| Formula | Symmetry | Case | Theory | Remark | Result |
|---|---|---|---|---|---|
| C1 N2 Nb1 Ti2 | Amm2, no. 38 | - | DFT-PBEsol | without LO-TO splitting | highest zone-center phonon frequency 562 cm⁻¹ |
| MgHgS2 | Cm | - | PET-OMAD-S (machine-learned potential) | - | formation energy -0.8 eV per atom |
| Au5 Cr1 | Pmmm, no. 47 | - | PET-OMat-S (machine-learned potential) | - | volume 17 Å³ per atom |
| ordered In2Se2.5S0.5 | Cm, no. 8 | -1.2% [010] uniaxial strain | HSE06+D3(BJ) | - | calculated smallest direct gap 1.340 eV; energy relative to the unstrained cell 1.061 meV/atom; uniaxial stress, positive in tension -1.174 GPa |
| Nb5In | P4/mmm | +1.2% biaxial strain in the (001) plane | DFT-r2SCAN | - | strain normal to the (001) plane -1.153 % |
| BaIn4Bi2 | C2/m | - | DFT-PBEsol | - | volume 30 Å³ per atom |
| ordered In0.5Al0.5N | P3m1, no. 156 | -0.8% [1-100] uniaxial strain | DFT-PBEsol | without LO-TO splitting | highest zone-center phonon frequency 709 cm⁻¹ |
| Hf3 S4 Se2 | P31m, no. 157 | - | MACE-MPA-0+D3(BJ) (machine-learned potential) | - | volume 22 Å³ per atom |
| ordered Cs0.5K1.5S | P-4m2, no. 115 | - | GAM | - | hole mass (harmonic mean over directions) 2.559 m_e; shear modulus (Hill average) 6.36 GPa; Young's modulus (Hill average) 16.93 GPa; elastic constant C11 25.86 GPa; elastic constant C12 14.49 GPa |
| Nb1 V1 W2 | Cmmm, no. 65 | - | MACE-MPA-0 (machine-learned potential) | - | volume 16 Å³ per atom |
| Br2 Cl1 H1 Rb4 | P2/m, no. 10 | -3% strain along the [001] axis, no transverse cell relaxation | DD-r2SCANH | - | calculated smallest direct gap 6.732 eV |
| Cu2 Ge1 Te4 Zn1 | I-4, no. 82 | ε_biax = -1% in the (001) plane | DFT-r2SCAN | doubtful: the gap is so narrow that the bands may be crossed or inverted | calculated band gap 0.1 eV |
| In2 Ni1 | P4/mmm, no. 123 | - | DFT-PBEsol | - | elastic Debye temperature 278.9 K |
| Pb1 S3 Se1 Zn2 | Cm, no. 8 | - | DFT-HSE06 | - | density 4.999 g/cm³; mean distance to the nearest neighbour 2.393 Å; lattice constant a 7.771 Å; lattice constant b 7.859 Å; lattice constant c 6.748 Å; β of the conventional cell 124.2 ° |
| CaTl2O2 | R-3m | - | OFR2 | doubtful: it includes the strain energy of another functional's geometry | formation energy -1.6 eV per atom |
| Al1 Bi1 Ca2 O6 | I4/m, no. 87 | - | DFT-r2SCAN | - | mean electron effective mass 0.41 electron masses |
| Al2 B1 Ga2 P5 | R3m, no. 160 | ε_biax = +0.5% in the (10-10) plane | DFT-r2SCAN | - | volume 19 Å³ per atom |
| ordered In0.2Ga0.8P0.6As0.4 | R3m, no. 160 | +0.5% [11-20] uniaxial strain | DFT-PBEsol | - | energy relative to the unstrained cell 0.194 meV/atom; uniaxial stress, positive in tension 0.560 GPa |
| N2 Si1 Zn1 | R-3m, no. 166 | +1% [11-20] uniaxial strain | DFT-r2SCAN | - | energy relative to the unstrained cell 1.238 meV/atom; uniaxial stress, positive in tension 4.713 GPa |
| Si1 Zn4 | Cmmm, no. 65 | - | DFT-HSE06 | - | density of states within about 0.2 eV of the Fermi level 0.257 states/eV per atom |
| Cs1 In1 Te1 | P3m1, no. 156 | - | DFT (LDA) | - | mean electron effective mass 0.64 electron masses |
| O6 S1 Te1 | R-3, no. 148 | at the lattice parameters of TeSeO6 | DFT (LDA) | without LO-TO splitting | highest zone-center phonon frequency 710 cm⁻¹ |
| ordered BaHf0.5Zr0.5O3 | P4/mmm, no. 123 | ε_biax = -2.4% in the (001) plane | DFT-r2SCAN | without LO-TO splitting | highest zone-center phonon frequency 871 cm⁻¹ |
| Co1 Cu2 In1 Se4 | I-42m, no. 121 | - | PET-OMat-S (machine-learned potential) | - | volume 23 Å³ per atom |
| Al2Sn2Si2O11 | P-1 | - | r2SCAN+D3(BJ) | - | mean electron effective mass 0.51 electron masses |
| In1 Ti3 | Fmmm, no. 69 | - | DFT-r2SCAN | - | calculated band gap 0.0 eV |
| Ag1 Al1 Ga1 Ni1 | P4mm, no. 99 | - | DFT-PBEsol | - | formation energy -0.3 eV per atom |
| Mo1 Nb1 Se3 Te1 | P3m1, no. 156 | - | rVV10 | - | lowest optical phonon at the zone centre (negative if imaginary) 21.40 cm⁻¹ |
| SrMgLa2 | Pmm2 | - | HSEsol | - | density of states within about 0.2 eV of the Fermi level 1.019 states/eV per atom; mean Fermi velocity 3.154 10⁵ m/s |
| V3Cu | Cmmm | - | MS-B86bl | - | density of states within about 0.2 eV of the Fermi level 0.927 states/eV per atom; mean Fermi velocity 3.259 10⁵ m/s |
| Cu1 Ni1 P2 Sr2 | P-6m2, no. 187 | - | SevenNet-l3i5 (machine-learned potential) | - | shear modulus (Hill average) 34.67 GPa; Young's modulus (Hill average) 89.18 GPa; elastic constant C11 133.3 GPa; elastic constant C12 49.93 GPa; elastic constant C13 44.11 GPa; elastic constant C33 93.13 GPa |
| Na3LiH4 | Pm-3m | - | WC | doubtful: it includes the strain energy of another functional's geometry | energy of mixing from LiH and NaH in the Fm-3m structure 42.72 meV/atom |